DFT (PBEsol) gives the (010) surface of GeSiO4 in Cc (8.9 Å film) (remark: doubtful: it includes the strain energy of another functional's geometry) an E_surf of 1.51 J/m².
optB88-vdW gives a two-dimensional crystal of TaMoSe₄ in Pmmn, no. 59 (1L) a DOS near E_F (about ±0.2 eV) of 0.608 states/eV per atom.
r2SCAN meta-GGA predicts that a two-dimensional crystal of SnBiSbTe₄ in R3m, no. 160 (2 layers thick) (remark: doubtful) has an E_vac − E_CBM of 4.36 eV.
DFT-LDA gives vacancy-ordered double perovskite cesium hexabromostannate a formation enthalpy of -1.61 eV atom⁻¹.
r2SCAN meta-GGA predicts that the (112̄0) facet of Mg₄SSe₃ in P6̄m2, no. 187 (11.1 Å thick) has an E_surf of 0.49 J/m².
DFT (PBE) predicts that a (112̄0)-oriented slab of InGaNAs (ca. 8 Å thick, in the ordered crystal's own setting) has a valence band maximum below the vacuum level of 5.08 eV.
WC predicts that the (101̄0) facet of NiAs-type SnCu (10.6 Å thick) has an E_vac − E_F of 4.28 eV.
rev-vdW-DF2 gives a two-dimensional crystal of MoSeTe in P3̄m1, no. 164 (3 layers thick) (remark: doubtful) a valence band maximum below the vacuum level of 4.42 eV.